Relaxed structures from a DFT study of Ti on In's site at the P core of the 30° Shockley partial in InP (F-43m)

They can include metastable forms and reference structures, such as a clean host or a free molecule. Learned potentials proposed many of the starting structures, and made any amorphous part.

The defect in the dipole's cell (In287P288Ti, charge -1, net moment 2 μB), relaxed in r2SCAN:
576
Lattice="22.3452 -20.4671 0.9988 21.172 20.4671 -0.9253 0 0 16.707" pbc="T T T"
P 13.006 9.782 -0.413
In 27.548 7.219 -0.255
P 27.514 9.775 -0.254
In 15.433 10.625 -0.28
In 29.909 10.648 -0.337
P 15.468 13.189 -0.251
P 17.889 6.377 -0.235
P 25.142 6.373 -0.197
In 20.305 7.22 -0.196
P 20.284 9.778 -0.209
In 22.697 10.627 -0.202
P 22.702 13.184 -0.159
In 17.892 14.04 -0.171
In 25.11 14.038 -0.193
In 25.214 3.817 -0.138
P 17.968 16.599 -0.075
P 25.139 16.592 -0.106
In 20.392 17.469 -0.051
P 13.419 -0.475 0.045
In 15.768 0.4 0.018
In 22.932 0.412 0.019
In 27.996 -2.98 0.232
In 13.54 -2.998 0.309
P 32.977 -3.741 0.367
In 11.175 -6.545 0.492
In 32.951 -6.322 0.48
P 11.221 -4.037 0.512
P 8.738 -7.28 0.628
In 6.358 -2.998 0.75
In 35.418 -2.928 0.849
P 6.401 -0.44 0.899
In 4.072 0.467 1.003
P 42.964 -0.44 1.105
In 40.57 0.424 1.171
P 4.412 3.004 1.247
P 35.621 -0.395 1.282
In 6.873 3.822 1.3
P 6.926 6.383 1.417
In 35.926 3.887 1.521
P 35.969 6.438 1.561
In 9.37 7.188 1.597
P 9.961 -0.642 1.711
P 11.884 2.902 1.701
P 33.521 3.127 1.69
In 31.145 7.288 1.705
P 31.13 9.833 1.735
In 11.797 10.667 1.656
In 14.29 3.807 1.82
P 14.241 6.372 1.752
P 28.762 6.386 1.828
In 16.663 7.219 1.842
P 16.653 9.781 1.819
In 26.31 10.625 1.842
P 19.174 2.972 1.942
In 28.824 3.825 1.887
P 21.521 6.373 1.899
In 23.932 7.22 1.892
P 23.902 9.776 1.884
In 19.072 10.628 1.878
P 19.093 13.188 1.92
P 26.305 13.179 1.882
In 21.509 14.043 1.938
P 31.264 -0.453 1.977
P 26.425 2.969 1.954
In 21.586 3.816 1.962
P 21.57 16.602 2.034
In 23.983 17.469 2.007
P 24.173 -0.442 2.104
In 12.256 0.378 2.123
In 19.322 0.421 2.121
In 26.572 0.414 2.068
P 16.923 -0.429 2.166
P 19.531 -17.482 2.301
In 21.938 -16.619 2.252
P 22.007 -14.061 2.337
In 24.425 -13.211 2.34
In 21.993 -6.391 2.338
P 21.926 -3.837 2.26
In 17.091 -2.978 2.3
In 24.339 -2.993 2.266
In 33.509 0.66 2.333
In 17.2 -13.191 2.4
P 24.446 -10.651 2.371
P 17.201 -10.637 2.429
In 19.609 -9.792 2.377
In 26.868 -9.809 2.413
P 19.582 -7.237 2.358
P 26.857 -7.249 2.382
P 14.703 -3.849 2.414
P 29.233 -3.839 2.353
In 31.653 -2.951 2.391
In 14.749 -6.399 2.452
In 29.279 -6.397 2.456
In 9.961 -3.098 2.506
P 31.731 -10.696 2.552
In 12.374 -9.814 2.571
P 12.354 -7.267 2.614
P 34.164 -7.222 2.596
In 7.533 -6.437 2.726
In 36.599 -6.402 2.825
P 7.557 -3.891 2.792
In 7.838 0.415 2.842
P 36.66 -3.841 2.92
In 39.108 -3.009 3.02
P 2.975 -0.438 3.109
P 39.372 -0.46 3.241
In 0.589 0.435 3.167
In 36.981 0.374 3.352
P 8.13 2.927 3.383
P 37.099 2.959 3.573
In 10.595 3.713 3.725
P 10.585 6.303 3.717
In 34.774 7.27 3.668
In 32.379 3.986 3.806
P 32.344 6.515 3.797
In 13.001 7.205 3.821
P 13.006 9.783 3.766
In 29.926 10.658 3.837
P 17.885 6.371 3.944
In 27.555 7.235 3.918
P 27.524 9.791 3.921
In 15.431 10.633 3.897
P 15.457 13.198 3.927
P 15.52 2.965 3.955
P 30.035 2.967 3.963
In 17.944 3.811 4.017
In 25.213 3.82 4.034
P 25.15 6.377 3.977
In 20.303 7.218 3.982
P 20.286 9.778 3.968
In 22.7 10.631 3.975
P 22.716 13.191 4.016
In 17.882 14.04 4.011
In 25.126 14.051 3.984
In 30.122 0.387 4.104
P 22.811 2.969 4.057
P 17.946 16.598 4.115
P 25.19 16.612 4.07
In 20.368 17.464 4.131
P 27.731 -0.452 4.194
P 20.573 -0.437 4.195
In 15.656 0.418 4.23
In 22.967 0.416 4.181
P 23.133 -17.473 4.339
In 25.556 -16.613 4.341
In 20.715 -2.988 4.343
In 18.318 -16.627 4.398
P 25.632 -14.055 4.433
In 20.797 -13.208 4.431
P 23.207 -7.243 4.434
P 18.316 -3.84 4.379
P 25.563 -3.847 4.374
In 27.982 -2.994 4.415
P 13.224 -0.438 4.372
P 18.389 -14.064 4.476
In 28.06 -13.213 4.495
P 20.812 -10.648 4.464
P 28.093 -10.648 4.513
In 16.001 -9.797 4.53
In 23.227 -9.8 4.456
P 15.974 -7.248 4.523
In 18.375 -6.393 4.45
In 25.627 -6.402 4.459
P 32.991 -3.73 4.54
In 13.479 -2.984 4.484
P 13.601 -10.655 4.627
In 30.523 -9.802 4.619
P 30.535 -7.226 4.562
In 11.119 -6.361 4.682
In 32.954 -6.315 4.654
P 11.063 -3.777 4.708
P 8.734 -7.258 4.805
In 6.436 -3 4.919
In 35.458 -2.971 5.02
P 6.726 -0.44 5.023
In 4.29 0.428 5.148
In 33.595 0.653 5.131
P 42.884 -0.443 5.298
In 40.495 0.428 5.375
P 4.445 2.984 5.415
P 35.841 -0.472 5.485
In 6.887 3.816 5.464
P 6.934 6.38 5.582
In 35.953 3.896 5.679
P 35.978 6.445 5.744
In 9.368 7.203 5.774
In 11.796 10.672 5.832
P 11.837 2.885 5.915
P 33.565 3.104 5.864
P 14.228 6.357 5.936
In 31.139 7.298 5.904
P 31.128 9.84 5.918
In 14.27 3.788 6.02
In 28.813 3.831 6.029
P 28.756 6.39 6.001
In 16.654 7.212 6.02
P 16.649 9.775 5.993
In 26.311 10.621 6.019
P 19.188 2.974 6.119
P 26.416 2.969 6.127
In 21.598 3.819 6.138
P 21.526 6.375 6.075
In 23.937 7.22 6.065
P 23.903 9.776 6.06
In 19.071 10.624 6.054
P 19.096 13.184 6.092
P 26.301 13.175 6.064
In 21.511 14.043 6.11
P 31.47 -0.382 6.18
P 21.576 16.602 6.199
In 23.987 17.478 6.167
P 16.971 -0.438 6.276
P 24.145 -0.446 6.295
In 19.362 0.423 6.263
In 26.535 0.415 6.267
In 21.924 -16.616 6.431
P 21.924 -3.838 6.447
In 24.335 -2.995 6.449
P 19.513 -17.48 6.478
P 22.001 -14.057 6.514
In 24.417 -13.2 6.518
P 24.447 -10.641 6.547
P 19.58 -7.236 6.545
In 21.992 -6.393 6.52
P 14.711 -3.858 6.544
P 29.259 -3.815 6.526
In 17.101 -2.988 6.456
In 17.207 -13.187 6.578
P 17.202 -10.633 6.617
In 19.611 -9.791 6.559
In 26.871 -9.798 6.592
P 26.867 -7.236 6.558
In 14.76 -6.41 6.612
In 29.292 -6.379 6.63
In 31.682 -2.907 6.566
In 12.107 0.401 6.56
P 31.73 -10.687 6.728
In 12.376 -9.824 6.71
P 12.362 -7.278 6.71
P 34.162 -7.219 6.772
In 7.531 -6.449 6.914
In 9.933 -3.1 6.931
In 36.597 -6.403 7.015
P 7.531 -3.903 7.01
P 36.648 -3.845 7.127
In 39.088 -2.994 7.209
P 3.005 -0.427 7.203
In 7.685 0.446 7.248
In 0.612 0.436 7.286
P 39.312 -0.442 7.465
In 36.921 0.453 7.607
P 8.092 2.968 7.581
P 9.937 -0.627 7.75
P 37.1 3.009 7.764
In 34.762 7.283 7.845
In 10.568 3.741 7.941
P 10.575 6.324 7.895
P 13.007 9.79 7.941
In 32.365 3.904 7.955
P 32.353 6.458 7.965
In 12.997 7.214 8.003
In 29.911 10.646 8.018
P 15.554 2.975 8.131
P 29.998 3.001 8.128
P 17.895 6.387 8.12
In 27.55 7.22 8.099
P 20.286 9.782 8.145
P 27.515 9.776 8.1
In 15.435 10.629 8.075
P 15.468 13.192 8.103
In 30.176 0.453 8.209
P 22.812 2.967 8.239
In 17.964 3.833 8.19
In 25.217 3.818 8.215
P 25.143 6.374 8.156
In 20.312 7.225 8.158
In 22.7 10.629 8.152
P 22.703 13.186 8.195
In 17.893 14.042 8.183
In 25.11 14.038 8.162
P 25.136 16.593 8.248
P 27.783 -0.435 8.34
P 17.968 16.6 8.279
In 20.392 17.469 8.304
P 20.537 -0.432 8.389
In 15.858 0.439 8.382
In 22.939 0.413 8.372
P 23.138 -17.474 8.504
In 25.562 -16.614 8.501
P 25.576 -3.838 8.55
In 20.7 -2.984 8.522
P 13.522 -0.476 8.489
In 18.33 -16.618 8.585
P 25.632 -14.056 8.599
In 20.801 -13.204 8.612
P 20.819 -10.646 8.642
In 23.233 -9.797 8.635
P 23.216 -7.24 8.611
In 18.362 -6.387 8.631
In 25.634 -6.395 8.635
P 18.295 -3.832 8.562
In 27.996 -2.98 8.585
P 18.394 -14.057 8.656
In 28.063 -13.221 8.665
P 28.093 -10.654 8.687
In 15.985 -9.789 8.711
P 15.954 -7.233 8.71
P 30.53 -7.225 8.74
P 32.977 -3.74 8.72
In 13.553 -3.027 8.657
P 13.576 -10.628 8.807
In 30.519 -9.799 8.796
In 11.181 -6.56 8.849
In 32.951 -6.321 8.833
P 11.23 -4.046 8.866
P 8.741 -7.281 8.982
In 6.356 -3.001 9.107
In 35.418 -2.927 9.203
P 6.404 -0.439 9.25
In 4.069 0.469 9.359
P 42.964 -0.439 9.462
In 40.57 0.425 9.526
P 35.621 -0.395 9.636
P 4.409 3.006 9.6
In 6.865 3.832 9.663
P 6.923 6.392 9.77
In 35.927 3.887 9.875
P 35.97 6.438 9.916
P 9.994 -0.629 9.995
P 33.521 3.128 10.044
In 9.362 7.212 9.958
In 11.797 10.673 10.012
P 11.89 2.919 10.063
P 14.244 6.383 10.108
In 31.146 7.291 10.06
P 31.132 9.836 10.091
In 14.297 3.821 10.19
In 28.825 3.827 10.241
P 28.763 6.388 10.182
In 16.667 7.226 10.2
In 23.937 7.224 10.245
P 16.656 9.786 10.174
P 23.907 9.781 10.237
In 19.075 10.632 10.233
In 26.315 10.63 10.196
P 26.311 13.186 10.235
P 31.264 -0.453 10.33
P 19.185 2.977 10.299
P 26.427 2.97 10.308
In 21.595 3.821 10.317
P 21.526 6.378 10.254
P 19.096 13.191 10.274
In 21.511 14.046 10.293
In 26.574 0.415 10.422
P 21.572 16.604 10.388
In 23.985 17.471 10.364
P 16.948 -0.422 10.534
P 24.174 -0.441 10.46
In 12.277 0.405 10.521
In 19.344 0.427 10.482
In 21.937 -16.619 10.607
P 21.928 -3.836 10.616
In 24.34 -2.992 10.621
P 19.53 -17.482 10.655
P 22.007 -14.06 10.691
In 24.424 -13.21 10.696
P 24.446 -10.651 10.725
In 19.61 -9.791 10.732
P 19.583 -7.237 10.714
P 26.857 -7.247 10.736
In 21.994 -6.391 10.692
P 29.233 -3.838 10.707
In 17.097 -2.973 10.653
In 31.653 -2.951 10.745
In 33.509 0.661 10.687
In 17.2 -13.19 10.755
P 17.202 -10.637 10.785
In 26.868 -9.807 10.769
In 14.75 -6.387 10.811
In 29.28 -6.396 10.81
P 14.703 -3.832 10.78
P 31.727 -10.678 10.906
In 12.376 -9.811 10.927
P 34.165 -7.217 10.949
In 9.976 -3.087 10.854
P 12.358 -7.263 10.975
In 7.54 -6.428 11.081
P 7.569 -3.88 11.142
In 36.6 -6.399 11.18
In 7.847 0.433 11.178
P 36.661 -3.839 11.273
In 39.108 -3.008 11.374
P 2.981 -0.437 11.467
In 0.593 0.436 11.522
P 39.371 -0.459 11.595
In 36.981 0.374 11.706
P 8.146 2.94 11.726
P 37.099 2.959 11.927
In 34.774 7.273 12.022
In 10.614 3.738 12.108
P 10.584 6.323 12.061
P 13.008 9.789 12.119
In 32.379 3.987 12.16
P 32.345 6.516 12.151
In 13.002 7.212 12.181
In 29.929 10.669 12.191
P 15.53 2.972 12.308
P 30.035 2.968 12.317
P 17.89 6.375 12.299
P 25.152 6.381 12.331
In 20.306 7.222 12.337
In 27.557 7.24 12.272
P 20.289 9.781 12.322
P 27.528 9.797 12.276
In 15.432 10.636 12.252
In 22.703 10.635 12.33
P 15.458 13.201 12.281
In 25.131 14.055 12.339
P 22.814 2.971 12.413
In 17.947 3.815 12.372
In 25.215 3.823 12.389
P 22.72 13.194 12.37
In 17.883 14.042 12.365
P 25.2 16.616 12.422
P 27.731 -0.451 12.548
In 22.969 0.418 12.539
In 30.122 0.388 12.458
P 17.948 16.6 12.469
In 20.369 17.465 12.485
P 20.577 -0.435 12.56
In 15.639 0.42 12.581
P 23.133 -17.473 12.693
In 25.555 -16.613 12.697
P 18.314 -3.837 12.735
P 25.563 -3.846 12.729
In 20.714 -2.987 12.698
In 18.318 -16.628 12.752
P 18.389 -14.064 12.83
P 25.632 -14.055 12.788
In 20.798 -13.208 12.785
P 20.813 -10.648 12.818
In 23.228 -9.8 12.81
P 23.208 -7.242 12.789
In 18.375 -6.389 12.804
In 25.627 -6.402 12.814
In 27.983 -2.994 12.77
In 13.477 -2.915 12.843
P 13.204 -0.37 12.776
In 28.06 -13.212 12.855
P 28.093 -10.648 12.868
In 16 -9.792 12.884
P 15.973 -7.242 12.879
P 30.534 -7.223 12.918
P 32.991 -3.729 12.894
P 13.602 -10.652 12.982
In 30.522 -9.798 12.979
In 11.122 -6.332 13.037
In 32.955 -6.313 13.009
P 11.069 -3.748 13.064
P 8.741 -7.247 13.159
In 6.447 -2.992 13.275
In 35.458 -2.97 13.374
P 6.749 -0.435 13.369
In 4.309 0.428 13.502
In 33.594 0.653 13.485
P 42.885 -0.442 13.651
In 40.496 0.428 13.729
P 35.841 -0.471 13.839
P 4.449 2.984 13.766
In 6.896 3.804 13.819
P 6.939 6.373 13.935
In 35.953 3.896 14.033
P 35.978 6.445 14.098
In 9.374 7.197 14.131
P 11.839 2.811 14.215
P 33.565 3.104 14.217
In 11.797 10.671 14.188
P 14.229 6.346 14.286
In 31.139 7.301 14.257
P 16.65 9.773 14.346
P 31.129 9.843 14.271
In 14.233 3.768 14.363
In 28.813 3.832 14.383
P 21.527 6.375 14.429
P 28.757 6.392 14.354
In 16.65 7.208 14.373
In 23.937 7.222 14.419
P 23.907 9.779 14.414
In 19.07 10.624 14.407
In 26.315 10.628 14.373
P 19.097 13.184 14.446
P 26.31 13.183 14.418
P 31.47 -0.382 14.533
P 19.186 2.974 14.474
P 26.417 2.97 14.482
In 21.595 3.819 14.493
In 21.512 14.044 14.463
In 23.992 17.478 14.519
P 16.956 -0.434 14.632
In 19.344 0.422 14.62
In 26.535 0.415 14.622
P 21.579 16.603 14.552
P 24.146 -0.445 14.652
P 19.514 -17.48 14.832
In 21.925 -16.616 14.786
P 21.922 -3.838 14.801
In 17.087 -2.982 14.808
In 24.334 -2.995 14.803
P 22.002 -14.057 14.868
In 17.207 -13.186 14.931
In 24.418 -13.2 14.873
P 24.448 -10.642 14.901
In 19.61 -9.789 14.912
In 26.872 -9.799 14.948
P 19.58 -7.235 14.898
P 26.867 -7.237 14.913
In 21.991 -6.392 14.874
P 14.697 -3.844 14.896
P 29.26 -3.816 14.881
In 31.682 -2.907 14.921
Ti 12.001 0.376 14.878
P 17.203 -10.633 14.968
In 14.753 -6.392 14.963
In 29.292 -6.379 14.986
P 31.731 -10.69 15.084
In 12.375 -9.814 15.062
P 12.359 -7.269 15.062
P 34.162 -7.219 15.127
In 7.539 -6.428 15.268
In 9.947 -3.022 15.291
In 36.596 -6.403 15.369
P 7.553 -3.883 15.365
P 36.648 -3.845 15.481
In 39.088 -2.994 15.563
P 3.011 -0.426 15.551
In 0.616 0.436 15.637
In 7.726 0.414 15.611
P 39.312 -0.442 15.818
P 8.095 2.952 15.93
In 36.921 0.453 15.96
P 9.998 -0.569 16.141
P 37.1 3.008 16.117
In 10.589 3.695 16.238
P 10.582 6.293 16.243
In 34.761 7.284 16.197
In 32.365 3.904 16.308
P 32.353 6.458 16.317
In 12.995 7.204 16.349
P 15.537 2.954 16.473
P 29.998 3.001 16.481
In 17.941 3.819 16.54
In 30.177 0.453 16.563
P 22.808 2.966 16.593
P 20.529 -0.433 16.742
P 27.783 -0.435 16.694
P 23.141 -17.474 16.858
In 18.331 -16.618 16.938
In 25.567 -16.617 16.854
P 18.289 -3.83 16.912
P 25.576 -3.838 16.903
In 20.694 -2.984 16.875
P 18.394 -14.057 17.009
P 25.635 -14.058 16.953
In 20.801 -13.204 16.965
In 28.068 -13.227 17.017
P 28.094 -10.659 17.042
P 20.819 -10.646 16.995
In 23.233 -9.797 16.989
P 23.215 -7.24 16.965
In 18.358 -6.384 16.983
In 25.634 -6.395 16.989
In 15.984 -9.788 17.061
P 15.951 -7.233 17.056
P 30.53 -7.23 17.095
P 13.574 -10.627 17.158
In 30.521 -9.806 17.152
